Calculated properties

| Crystal | Symmetry | Case | Functional | Remark | Result |
|---|---|---|---|---|---|
| vacuum-separated Hf0.5Zr0.5O2 (001) slab containing 6 cation planes and constructed from the tetragonal structure (space group P42/nmc) | - | Miller indices referred to a 3.6 × 3.6 × 5.2 Å cell, alternating Hf and Zr planes, 4 H2O adsorbed per 26 Å² cell on each surface | r²SCAN+rVV10 | not checked against measurements; the film left that phase as it relaxed, and what it became depends on the search | excess stress per face along the cell's 5.06 Å edge (positive if tensile) 0.32 N/m; excess stress per face perpendicular to the cell's 5.06 Å edge (positive if tensile) -0.98 N/m; magnitude of the shear excess stress per face along the cell's 5.06 Å edge 0.52 N/m |
| the gas-phase dissociative electron attachment e⁻ + InH2Ph → InH2 + Ph⁻ | - | - | PBE0-D3(BJ)//ωB97X-D3(BJ) | not checked against measurements | thermochemical threshold energy at 0 K 2.15 eV |
| adsorbed cyclo-CCCH(O)CHCHCH on the (211) surface of rhodium | - | - | RPBE//rev-vdW-DF2 | the same calculation in rev-vdW-DF2 missed its lab check | formation energy (against H2O(g), CH4(g) and H2(g)) 8.90 eV |
| oxygen-deficient m-HfO2, S.G. P21/c, 1.56% of the oxygen sublattice vacant without charge compensation | - | Hf32O63 supercell in its lowest-energy orientation, clamped to the +2% biaxially strained (111) plane of the polar phase | PBEsol | not checked against measurements | mean static permittivity (at fixed strain) 19.4; static permittivity normal to the film (at fixed strain, with its long axis at about 55° to the film's normal, its twofold axis at about 55° to the film's normal and the normal within its obtuse angle) 20.2; mean optical permittivity 5.30; lowest principal static permittivity (at fixed strain) 15.8; middle principal static permittivity (at fixed strain) 20.8; highest principal static permittivity (at fixed strain) 21.5 |
| amorphous Si3N4 with 4.3 NH2 and 4.3 NH per nm² | - | reaction N-H* + SiH2I2 → N-SiH2I* + HI, 1.16 nm² cell | HSE06-D3(BJ)//r²SCAN+rVV10 | r2SCAN+rVV10 missed its lab check on barriers; its edge-sharing tetrahedra may be unusually reactive; one patch of a glass that a learned potential made; the adsorbed molecule has a nearly broken bond; the slab has a lower form | activation barrier (from the adsorbed state) 0.44 eV |
| InGaZnO4 in a low-density amorphous state at 5.53 g/cm³ | - | O atom (bonded to 1 In, 1 Ga and 1 Zn at 1.80 to 2.14 Å), quenched structure 1, no defects | HSE06 on r²SCAN geometries | such values missed their lab check; a learned potential made the glass | quadrupole coupling C_Q of ¹⁷O 5.21 MHz |
| gas-phase dissociation In(C5Me5)Me2⁺ → InMe2 + C5Me5⁺ | - | - | ωB97M-V//ωB97X-D3(BJ) | not checked against measurements | dissociation energy at 0 K 2.64 eV |
| AlN, layered hexagonal, buckling suppressed by constraint, cation-site dopants Mg (8.33%) and Ti (8.33%) | - | on a wurtzite-phase (0001) template at -3% epitaxial strain, single quasirandom Al40Mg4Ti4N48 supercell | HSE06 on r²SCAN+rVV10 geometries | not checked against measurements | highest filled level relative to the wurtzite film's (aligned at the anions) 1.28 eV; lowest empty level relative to the wurtzite film's (aligned at the anions) 0.43 eV |
| SiH2I on Si-terminated CoSi2(111) | - | - | r²SCAN+rVV10//rev-vdW-DF2 | the same calculation in rev-vdW-DF2 missed its lab check | formation energy (against SiH4(g), HI(g) and H2(g)) -1.96 eV |
| non-crystalline HfO2 with 6.7 surface OH groups per square nanometer | - | reaction O-H* + HfCl4 → O-HfCl3* + HCl at a full inhibitor layer of bis(dimethylamino)dimethylsilane (bound by SiMe2(NMe2)2 + H* → SiC4H12N* + C2H7N; 1.7 per nm²), less one molecule per cell,, 1.19 nm² supercell | optB88-vdW//r²SCAN+rVV10 | not checked against measurements; from a constrained structure, not a true saddle; one patch of a glass that a learned potential made; the true top may be higher | transition-state energy (relative to the separated reactants) -1.33 eV; activation barrier (from the adsorbed state) 0.73 eV; shift of the transition-state energy by the inhibitor (inhibited less uninhibited surface, each at its best site) 0.17 eV |
| theta-CuAl2 | I4/mcm | Ru on Cu's site | PBEsol | not checked against measurements | relaxation volume 3.3 Å³; slope of the formation energy with tensile biaxial strain in the (001) plane -37 meV/%; slope of the formation energy with tensile strain under uniaxial stress along [100] -12 meV/% |
| AlCl adsorbed on Al-terminated Al3Ti(110) | - | - | detailed balance with unit sticking on rev-vdW-DF2 | this method missed its lab check on binding energies | log10 of the desorption rate constant in s⁻¹ (200 °C) -5.7; log10 of the desorption rate constant in s⁻¹ (300 °C) -2.0; log10 of the desorption rate constant in s⁻¹ (400 °C) 0.5 |
| amorphous ternary oxide containing indium and gallium in a mole ratio of 3 to 1 | - | O atom (bonded to 4 In; 1.68 Å from the defect) at interstitial H (charge -1; as a hydroxyl; nearest metals In at 2.7 Å, In at 2.7 Å, In at 2.7 Å, In at 2.8 Å and In at 2.9 Å) | r2SCAN | such values missed their lab check; a learned potential made the glass; it may ionize in a larger cell; metals trap two of the electrons, and in HSE06 such forms are almost never as stable as charge +1 | quadrupole coupling C_Q of ¹⁷O 2.75 MHz; field-gradient asymmetry η 0.63 |
| β-gallium sesquioxide | - | Mo_i | HSE06 | a lower state may be missing; this method missed its lab check on levels | zero phonon line (hole capture at charge +3) 2.82 eV; relaxation energy (hole capture at charge +3) 1.81 eV; mean phonon energy (hole capture at charge +3) 63 meV; classical barrier to nonradiative capture (hole capture at charge +3) 0.14 eV; emission peak if radiative (hole capture at charge +3) 1.01 eV; emission width at 300 K (hole capture at charge +3) 0.87 eV |
| Mo(OH)Cl4 on Si-terminated Mo5Si3(110) | - | - | optB88-vdW//rev-vdW-DF2 | the same calculation in rev-vdW-DF2 missed its lab check | formation energy (against Mo(s), HCl(g), H2O(g) and H2(g)) -4.88 eV |
| gaseous SiCl(OSiH3) | - | name: chloro(siloxo)silicon | CCSD(T)//ωB97X-D3(BJ) | not checked against measurements | vertical ionization energy 9.91 eV; adiabatic ionization energy 9.11 eV; vertical electron affinity 0.33 eV; adiabatic electron affinity 0.66 eV; anion vertical detachment energy 0.99 eV |
| SiO2 (silicon(IV) oxide) | - | lattice O atom given an initial recoil energy, 180-atom α-quartz-type supercell at 0 K, primary knock-on atom with 2 bonded Si neighbors, impulse tilted approx. 3° from [11-20] and 22° from the direction toward one of them, O atom at forward distance 4.9 Å and perpendicular distance 0.3 Å | r²SCAN molecular dynamics | - | farthest excursion of the struck atom (after a recoil of 35.7 eV) 3.65 Å; farthest excursion of the struck atom (after a recoil of 39.1 eV) 4.88 Å; farthest excursion of the struck atom (after a recoil of 42.8 eV) 5.94 Å |
| Si32C16O48H32 model of organosilicate glass (SiCOH) in which one bridge in four is CH2 | - | reaction Si-O + NH3 → Si-NH2 + H-O of one molecule with one Si-O bond, initial state with the molecule next to one representative site: d(Si–O) = 1.62 Å, ∠Si–O–Si = 136°, attacked Si neighbors 4 O, leaving O neighbors 2 Si | r²SCAN+rVV10 | the glass is a bond-switching model | distance from the attacked Si to the leaving O 1.63 Å; distance from the attacked Si to the molecule's N 3.40 Å; distance from the molecule's N to the transferred H 1.02 Å; distance from the leaving O to the transferred H 3.56 Å |
| SiMe3(NMe2) adsorbed on Si(110), with one H on each top Si atom | - | coverage 0.80 per nm², intact | HSE06-D3//r²SCAN+rVV10 | not checked against measurements | adsorption energy (negative if bound) -0.53 eV |
| HCl on fluorinated α-Al2O3(0001) with 15.3 bridging F/nm² | - | not dissociated, surface concentration 0.73E14 cm-2 | r²SCAN+rVV10 | not checked against measurements | adsorption energy (negative if bound) -0.15 eV |
| regular Ge-O bond near the interface of GeO2 on Ge(001) | - | 1.4 Å into the amorphous GeO2 from interface 1, total charge 0, reaction: Ge-O + HF → Ge-F + H-O | r2SCAN | one path at one site in one model; may include a change elsewhere in the stack; the bonds that change differ from those named; more than one step, with one saddle converged; not checked against measurements | reverse barrier 0.56 eV |
| rock salt Al0.75Sc0.25N with Zr on 18.8% of the cation sites and compensating vacancies on 6.25% of the cation sites | - | stress-free, one quasi-random Al24Sc12Zr9N48 cell | r2SCAN | not checked against measurements | lattice constant a 4.315 Å |
| the reaction ZnCl* → Zn* + Cl* on Cu(111) | - | - | rev-vdW-DF2 | this method puts whole depositions too far uphill | reaction energy (each species adsorbed separately) 0.15 eV |
| gaseous SiMe(OH)2 | - | name: dihydroxo(methyl)silicon | ωB97X-D3(BJ) | - | lowest Hirshfeld spin population on one hydroxo ligand 0.08; highest Hirshfeld spin population on one hydroxo ligand 0.10 |